DFT results

SiH3OCH(CH3)2* dissociation into SiH2OCH(CH3)2* and H* on the Si-terminated C49-TiSi2(021) surface (a < c < b)
functional: RPBE//rev-vdW-DF2
remark: the barrier may be too low, as DFT didn't follow the whole path; the reactant is unbound in this method, so this means little
forward activation barrier from the adsorbed reactant: 0.22 eV

surface step [AlH(acac)]_ads → [AlH]_ads + [acac]_ads on the Al/Co-terminated (110) facet of CoAl, acac: acetylacetonate
functional: r2SCAN+rVV10//rev-vdW-DF2
remark: the same calculation in rev-vdW-DF2 missed its lab check; a much lower path may exist; an earlier saddle may be higher; the slab's lower magnetic state isn't used
forward activation barrier from the adsorbed reactant: 2.02 eV

elementary step CNH2* + * → CNH* + H* on Mo(321)
functional: optB88-vdW//rev-vdW-DF2
remark: the same calculation in rev-vdW-DF2 missed its lab check
forward activation barrier from the adsorbed reactant: 0.99 eV

CHCC* → CHC* + C* on Ru(10-11)
functional: rev-vdW-DF2
remark: this method missed its lab check
forward activation barrier from the adsorbed reactant: 0.91 eV

reaction Ni(dmap)* → Ni* + dmap* on Ni-terminated δ-Ni2Si(100) (axes b < a < c), dmap: 1-dimethylamino-2-propoxide
functional: RPBE//rev-vdW-DF2
forward activation barrier from the adsorbed reactant: 1.25 eV

decomposition of Mo(OH)Cl4* into MoOCl4* and H* over the Mo/Si-terminated (110) facet of MoSi2 in its tetragonal phase
functional: RPBE//rev-vdW-DF2
forward activation barrier from the adsorbed reactant: 1.34 eV

the reaction BC* → B* + C* on Ir(211)
functional: r2SCAN+rVV10//rev-vdW-DF2
remark: the same calculation in rev-vdW-DF2 missed its lab check
forward activation barrier from the adsorbed reactant: 0.77 eV

elementary step PF3* + * → PF2* + F* on Rh(211)
functional: r2SCAN+rVV10//rev-vdW-DF2
remark: the same calculation in rev-vdW-DF2 missed its lab check; the slab's lower magnetic state isn't used
forward activation barrier from the adsorbed reactant: 0.57 eV
transition-state energy referenced to the vapor-phase reactant: -1.70 eV

elementary step CH3C(CH3)(O)NC(CH3)N* + * → CH3C(CH3)NC(CH3)N* + O* on Cu(111)
functional: optB88-vdW//rev-vdW-DF2
remark: the same calculation in rev-vdW-DF2 missed its lab check
forward activation barrier from the adsorbed reactant: 0.72 eV

*HCO → *CH + *O on the Co/Si-terminated CoSi(100) facet
functional: rev-vdW-DF2
remark: this method missed its lab check
forward activation barrier from the adsorbed reactant: 0.81 eV

CH2C(CH)CH2* → CH2CCH2* + CH* on Al/Rh-terminated RhAl(110)
functional: RPBE//rev-vdW-DF2
remark: the saddle has no imaginary mode on a rigid slab
forward activation barrier from the adsorbed reactant: 0.85 eV

reaction HfCpN* → HfN* + (Cp)* on Hf/N-terminated HfN(100)
functional: rev-vdW-DF2
remark: this method missed its lab check; the program warned about an electronic state; DFT didn't follow the whole path
forward activation barrier from the adsorbed reactant: 0.86 eV

dissociation step Mo(NH2)(HI)I(ad) → Mo(NH2)I(ad) + HI(ad) on β-Mo2N(001) with mixed Mo/N termination
functional: RPBE//rev-vdW-DF2
forward activation barrier from the adsorbed reactant: 0.39 eV

decomposition of CH2C(O)CHC(CH2)O* into CH2CCHC(CH2)O* and O* over Ni/Si-terminated NiSi(010) (lattice constants ordered b < a < c)
functional: r2SCAN+rVV10//rev-vdW-DF2
remark: the same calculation in rev-vdW-DF2 missed its lab check
forward activation barrier from the adsorbed reactant: 1.61 eV

elementary step CH3CH2CH3* + * → CH3CH2CH2* + H* on W(110)
functional: r2SCAN+rVV10//rev-vdW-DF2
remark: the same calculation in rev-vdW-DF2 missed its lab check
forward activation barrier from the adsorbed reactant: 0.67 eV
transition-state energy referenced to the vapor-phase reactant: 0.20 eV

reaction Ir(cyclo[CCH2CH2CHCHCH2CH2CH])(EtCp)* → Ir(EtCp)* + cyclo[CCH2CH2CHCHCH2CH2CH]* on Si-terminated IrSi(011) (axes b < a < c)
functional: r2SCAN+rVV10//rev-vdW-DF2
remark: the same calculation in rev-vdW-DF2 missed its lab check; the path may rise further; the barrier may be far too high, as the path may not begin at the reactant's lowest pose; only an estimate, as no saddle converged
forward activation barrier from the adsorbed reactant: 1.79 eV

reaction Ru(chd)(CO)2* → Ru(chd)(CO)* + CO* on Ru/Si-terminated CsCl-type RuSi(110), chd: 1,3-cyclohexadiene
functional: optB88-vdW//rev-vdW-DF2
remark: the same calculation in rev-vdW-DF2 missed its lab check
forward activation barrier from the adsorbed reactant: 0.12 eV

dissociation of adsorbed SiCl3CH3 to adsorbed CH3 and SiCl3 on Si-terminated TiSi(210) (lattice constants b < c < a)
functional: rev-vdW-DF2
remark: this method missed its lab check; a lower path, on which other bonds change too, may exist
forward activation barrier from the adsorbed reactant: 1.97 eV
transition-state energy referenced to the vapor-phase reactant: 1.35 eV

Al(N(CH3)2)F* → AlF* + N(CH3)2* on the Al-terminated RuAl(100) surface
functional: optB88-vdW//rev-vdW-DF2
remark: the same calculation in rev-vdW-DF2 missed its lab check
forward activation barrier from the adsorbed reactant: 1.09 eV

the reaction cyclo[CH2CH2CH2CHCHCH]* → chd* + H* on Si-terminated Mo3Si(110), chd: 1,3-cyclohexadiene
functional: RPBE//rev-vdW-DF2
forward activation barrier from the adsorbed reactant: 1.30 eV

*AlBrI3 → *AlI3 + *Br on the Al/Sc-terminated Al3Sc(111) facet
functional: optB88-vdW//rev-vdW-DF2
remark: the same calculation in rev-vdW-DF2 missed its lab check; a lower path, on which other bonds change too, may exist
forward activation barrier from the adsorbed reactant: 0.89 eV

the reaction CH2NH2* → CH2NH* + H* on Si-terminated NiSi2(111)
functional: r2SCAN+rVV10//rev-vdW-DF2
remark: the same calculation in rev-vdW-DF2 missed its lab check
forward activation barrier from the adsorbed reactant: 1.10 eV

NH3(ads) → NH2(ads) + H(ads) on Al-terminated θ-phase CuAl2(001)
functional: rev-vdW-DF2
remark: this method missed its lab check
forward activation barrier from the adsorbed reactant: 0.89 eV
transition-state energy referenced to the vapor-phase reactant: -0.03 eV

reaction Al(CH3CH(CH2)CH3)2(N(CH3)2)* → Al(CH3CH(CH2)CH3)2* + N(CH3)2* on Al-terminated γ-TiAl(110)
functional: rev-vdW-DF2
remark: this method missed its lab check
forward activation barrier from the adsorbed reactant: 0.63 eV
transition-state energy referenced to the vapor-phase reactant: -1.24 eV